First-principles data

Cs2AgAuO2 [Imm2] / hybrid DFT (HSE06) / calculated minimum vertical gap between the valence and conduction bands 2.62 eV